Computed values

| Compound | Space group | Functional | Result |
|---|---|---|---|
| Ba2P7Cl | P21/m | r2SCAN with spin–orbit coupling | VB spin splitting 0.00 meV; valence-band spin-splitting coefficient α 0.00 eV Å; conduction-band spin splitting Δc 0.00 meV; k-linear conduction-band spin-splitting coefficient 0.00 eV Å |
| Zr2ON2 | P1 | r2SCAN with spin–orbit coupling | VB spin splitting 0.00 meV; conduction-band spin splitting Δc 0.00 meV |